First-principles data

We ran r2SCAN+U+rVV10 on monoclinic CsCaMnCl5 (C2/c) and found that its electrons per atom (filled shells, Cs 5p) is 6.0, its band centre from the valence band top (filled shells, Cs 5p) is -6.12 eV, its electrons per atom (filled shells, Mn 3d) is 5.2, its band centre from the valence band top (filled shells, Mn 3d) is -2.35 eV, its electrons per atom (filled shells, Cl 3p) is 5.7 and its band centre from the valence band top (filled shells, Cl 3p) is -1.59 eV. We ran r²SCAN on tetragonal Pt2VGa (P4/mmm) and found that its electrons per atom (filled shells, Pt 5d) is 8.9, its band centre from the Fermi level (filled shells, Pt 5d) is -4.36 eV, its electrons per atom (filled shells, V 3d) is 3.8, its band centre from the Fermi level (filled shells, V 3d) is -1.81 eV, its electrons per atom (filled shells, Ga 4s) is 1.0 and its band centre from the Fermi level (filled shells, Ga 4s) is -8.29 eV. When tetragonal CaPt2InSi (P4/nmm) is calculated with r²SCAN, the electrons per atom (filled shells, Pt 5d) is 9.1, the band centre from the Fermi level (filled shells, Pt 5d) is -3.86 eV, the electrons per atom (filled shells, In 5s) is 1.2, the band centre from the Fermi level (filled shells, In 5s) is -6.05 eV, the electrons per atom (filled shells, In 5p) is 2.3 and the band centre from the Fermi level (filled shells, In 5p) is -3.52 eV. When BaNiCuSi (P63mc) is calculated with r²SCAN, the electrons per atom (filled shells, Si 3p) is 3.7 and the band centre from the Fermi level (filled shells, Si 3p) is -3.16 eV. We ran r²SCAN on Ba4ScWReO12 (R3m) and found that its electrons per atom (filled shells, Ba 5p) is 5.9, its band centre from the valence band top (filled shells, Ba 5p) is -10.46 eV, its electrons per atom (filled shells, Sc 3d) is 1.3, its band centre from the valence band top (filled shells, Sc 3d) is -2.32 eV, its electrons per atom (filled shells, W 5d) is 3.1 and its band centre from the valence band top (filled shells, W 5d) is -3.82 eV. When SrZnCr2O8 (R-3) is calculated with r²SCAN, the electrons per atom (filled shells, Zn 3d) is 9.9, the band centre from the valence band top (filled shells, Zn 3d) is -3.95 eV, the electrons per atom (filled shells, Cr 3d) is 3.9, the band centre from the valence band top (filled shells, Cr 3d) is -3.71 eV, the electrons per atom (filled shells, O 2p) is 4.8 and the band centre from the valence band top (filled shells, O 2p) is -2.23 eV. When KSrAsCl6 (P312) is calculated with r2SCAN+rVV10, the electrons per atom (filled shells, K 3p) is 6.0, the band centre from the valence band top (filled shells, K 3p) is -11.76 eV, the electrons per atom (filled shells, As 4s) is 2.0, the band centre from the valence band top (filled shells, As 4s) is -8.86 eV, the electrons per atom (filled shells, As 4p) is 2.2 and the electrons per atom (filled shells, Cl 3p) is 5.6. When Sn(BF4)I (C2/m) is calculated with r2SCAN+rVV10, the electrons per atom (filled shells, Sn 5s) is 1.9, the band centre from the valence band top (filled shells, Sn 5s) is -4.35 eV, the electrons per atom (filled shells, Sn 5p) is 1.2, the band centre from the valence band top (filled shells, Sn 5p) is -2.99 eV, the electrons per atom (filled shells, B 2p) is 0.8 and the band centre from the valence band top (filled shells, B 2p) is -7.01 eV. We ran r²SCAN on SrAcGa3 (Cmcm) and found that its electrons per atom (filled shells, Ac 6d) is 2.0, its band centre from the Fermi level (filled shells, Ac 6d) is -2.12 eV, its electrons per atom (filled shells, Ac 5f) is 0.3, its band centre from the Fermi level (filled shells, Ac 5f) is -2.81 eV, its electrons per atom (filled shells, Ga 4s) is 1.1 and its band centre from the Fermi level (filled shells, Ga 4s) is -6.18 eV. We ran r²SCAN on W2RhPt6 (C2/m) and found that its electrons per atom (filled shells, W 5d) is 4.8, its band centre from the Fermi level (filled shells, W 5d) is -3.38 eV, its electrons per atom (filled shells, Rh 4d) is 8.2, its band centre from the Fermi level (filled shells, Rh 4d) is -2.82 eV, its electrons per atom (filled shells, Pt 5d) is 8.9 and its band centre from the Fermi level (filled shells, Pt 5d) is -3.87 eV. We ran r²SCAN on orthorhombic CaPd2In4 (Pnma) and found that its electrons per atom (filled shells, Pd 4d) is 9.4, its band centre from the Fermi level (filled shells, Pd 4d) is -3.25 eV, its electrons per atom (filled shells, In 5s) is 1.2, its band centre from the Fermi level (filled shells, In 5s) is -5.61 eV, its electrons per atom (filled shells, In 5p) is 2.1 and its band centre from the Fermi level (filled shells, In 5p) is -2.92 eV. When K2TlRhF6 (Fm-3m) is calculated with r²SCAN, the electrons per atom (filled shells, Rh 4d) is 7.1, the band centre from the valence band top (filled shells, Rh 4d) is -1.65 eV, the electrons per atom (filled shells, F 2p) is 5.6 and the band centre from the valence band top (filled shells, F 2p) is -4.24 eV.